Simulation summary

## amorphous InGaZnO4 of low density (4.75 g/cm³), O atom (of a hydroxyl; neighbours Zn at 1.93 Å (which has 4 O), In at 2.06 Å (5 O); H at 0.972 Å; 0.97 Å from the defect) at interstitial H (charge -1; as a hydroxyl; nearest metals In at 2.5 Å, Zn at 2.7 Å, Zn at 2.7 Å, In at 3.6 Å and Ga at 3.6 Å)
r²SCAN results
remark: not checked against measurements; a learned potential made the glass; metals trap two of the electrons, and in HSE06 such forms are almost never as stable as charge +1; without the cell's charged background, about 0.2 eV higher per unit of positive charge; with the core hole its sign may differ
initial-state oxygen 1s core-electron binding energy minus its mean value in the film without defects: 0.27 eV
initial-state O 1s core-level binding energy shift relative to the same atom in the defect-free structure: 0.69 eV

## monolayer WS2, one impact of a neutral 25 eV H atom, 0° incidence (along the surface normal), flight line 0.49 Å from S at the top and 1.42 Å from W 1.6 Å beneath the top, slab temperature 0 K, depth = distance below the highest host atom, negative if above
r2SCAN molecular dynamics results
remark: the pseudopotentials make the closest collision's repulsion too low; one trajectory, not a mean
kinetic energy of the projectile at t = 6.1 fs: 22.85 eV
kinetic energy of the projectile at t = 7.4 fs: 0.30 eV
kinetic energy of the projectile at t = 12.5 fs: 16.03 eV
kinetic energy of the projectile at t = 19.3 fs: 14.54 eV
kinetic energy of the projectile at t = 26.6 fs: 14.21 eV
kinetic energy of the projectile at t = 32.6 fs: 14.19 eV

## theta-Al2O3 [No. 12], defect pair of interstitial H and an O-site vacancy, charge 0, spin 1/2, on the O site with 3 Al at a mean 1.79 Å, about Cs symmetry, nucleus: O with 3 Al at 1.76 to 1.86 Å, 1.76 Å from the atom with the most spin, mean of 2 alike
r2SCAN on HSE06 geometries results
remark: this charge is never the stable one
¹⁷O quadrupole coupling constant: 2.55 MHz
Voronoi spin population of the atom: 0.041 electrons

## zinc-blende GaAs [F-43m], interstitial Fe, net spin 4 μB at charge +2 and 3 μB at charge +1, in a metastable form at charge +2
HISS results
remark: such values missed their lab check
PL band width W(0 K) for electron capture by the +2 state: 0.12 eV

## diamond (C), Be-vacancy complex, net spin moment: 1 μB for charge -1, 2 μB for charge -2
HSE results
(1−/2−) charge transition level above the VBM: 2.67 eV
(1−/2−) charge transition level below the CBM: 2.62 eV

## bixbyite Y2O3, defect pair of Hf substituting for Y and Al substituting for Y, energetically preferred configuration in each charge state
r²SCAN results
remark: not checked against measurements
relaxation volume (charge state +1, electron reservoir at the VBM): -16.6 Å^3
relaxation volume of the defect with charge +1, electron chemical potential at the CBM: -12.3 Å^3
biaxial strain coefficient of the defect formation energy ((001) plane, tensile positive), lowest value over all orientations, charge state +1, Fermi energy at the valence-band edge: 132 meV/%
biaxial strain coefficient of the defect formation energy ((001) plane, tensile positive), highest value over all orientations, charge state +1, Fermi energy at the valence-band edge: 174 meV/%
rate of change of the formation energy with uniaxial-stress tensile strain along [110], q = +1, Fermi energy at the valence band edge, lowest value over orientations: -17 meV/%
upper limit over orientations of the formation energy vs. tensile strain slope, uniaxial stress along [110], charge +1, Fermi energy at the valence band edge: 123 meV/%

## the aqueous cleavage of the Si-Cl bond of Si(SiH3)3-Cl (a cluster model of silicon after a halogen's etch) by HF, 4 further explicit waters, etchant at 1 mol/L, associative path
ωB97M-V/C-PCM//B3LYP-D4 results
remark: this method missed its lab check
ΔG(separated reactants → reactant complex) at 25 °C: 35.2 kJ mol⁻¹
ΔG‡(TS1) vs. separated reactants (Si–F formation + H transfer, 25 °C): 40.5 kJ mol⁻¹
relative Gibbs energy of the intermediate adduct (25 °C, separated reactants taken as zero): 17.5 kJ mol⁻¹
free energy of the second transition state (Si–Cl bond breaking) relative to the isolated reactants at 25 °C: 47.1 kJ mol⁻¹
free energy of the product complex with respect to the isolated reactants at 25 °C: -0.2 kJ mol⁻¹

## NH2* + O* -> NH* + OH* on Al/Ru-terminated RuAl (110)
harmonic transition-state theory on RPBE//rev-vdW-DF2 results
log10 k_fwd (s⁻¹ per site, unit coverages) at 200 °C: 3.5
log10 k_fwd (s⁻¹ per site, unit coverages) at 300 °C: 5.1
log10 k_fwd (s⁻¹ per site, unit coverages) at 400 °C: 6.3
log10 kb (s⁻¹ per site, unit coverages) at 300 °C: 5.5

## aqueous conversion of [Bi(C2H6NO)(C2H8NO)(H2O)4]³⁺ (pentagonal bipyramidal, singlet, ligand bound by 1 alcohol O, 1 alcohol OH and 1 amine N, protonated at amine N and coordinated alcohol O) to [Bi(C2H7NO)(C2H8NO)(OH)(H2O)3]³⁺ (octahedral, singlet, ligand bound by 1 alcohol O and 1 alcohol OH, protonated at amine N ×2 and coordinated alcohol O), balanced by liquid water; ligand, in any protonation state: ethanolamine
ωB97M-V/SMD//B3LYP-D4 with 12 explicit outer waters and a learned potential's vibrations results
remark: not checked against measurements; unsure by about 10 kJ/mol
standard Gibbs energy change at 25 °C: 7.0 kJ mol⁻¹

## gaseous S(OH)(OtBu)⁺, doublet, cation of: (tert-butoxo)(hydroxo)sulfur
ωB97X-D3(BJ) results
min. S-O distance (centre to ligand): 1.499 angstrom
longest center-to-ligand S–O distance: 1.586 angstrom
angle O-S-O: 104 °

## clean AlN(11-20), neutral Be atom on Al's site, 1.07 nm² cell
HSE06-D3(BJ)//r2SCAN+rVV10 results
remark: r2SCAN+rVV10 missed its lab check; includes a rearrangement of the surface; its electronic state is in doubt
E_seg (layer 5 → layer 3), negative if favourable: 0.05 eV

## fluorinated (111) surface of cubic bixbyite In2O3, 3.4 F atoms/nm², ligand transfer F* + SiCl2(CH3)2 → Cl* + SiFCl(CH3)2, which hands Cl to a top In atom (originally bonded to 3 O and 3 F), lateral cell area of 1.78 nm²
r2SCAN+rVV10 results
remark: not checked against measurements; the reagent may bind far more strongly at the surface's O
E_ads before reaction (negative = bound): -0.49 eV

## CoSi(100) slab with one Ir atom substituted at the Co site 0.1 Å below its Co/Si-terminated surface
rev-vdW-DF2 results
remark: this method missed its lab check on pure metals; the clean slab may be magnetic
E_sub (Ir from Ir(s), Co to FM Co(s)): -0.28 eV

## one Al adatom on the clean monoclinic ZrO2(-111) surface
transition-state theory on r2SCAN+rVV10 results
remark: this method missed its lab check on barriers
site-to-site jump frequency per path along the easiest direction at 25 °C: 0.0065 s⁻¹
site-to-site jump frequency per path along the easiest direction at 100 °C: 7.5 s⁻¹
site-to-site jump frequency per path along the easiest direction at 250 °C: 23000 s⁻¹
site-to-site jump frequency per path along the easiest direction at 400 °C: 2e+06 s⁻¹

## Si occupying one C site near the interface between (1-100)-oriented 4H-SiC and its SiO2 overlayer, 0.2 Å deep in the a-SiO2 layer measured from interface 2, bonded to 1 O and 3 Si
HSE results
remark: one site in one model; its depth differs with its charge; this method missed its lab check
a_iso (29Si, atom with the most spin, q = +1): -11.2 MHz

## bare TiC(100), ordered monolayer of the thiol C10H5F17S (R-SH → RS* + ½ H2, R = 1H,1H,2H,2H-perfluorodecyl), 2.68 molecules per nm², 1 per cell
rev-vdW-DF2 results
remark: this kind of calculation missed its lab check
monolayer thickness (top atom of the uncoated surface to top atom of the molecules, excluding H): 11.4 angstrom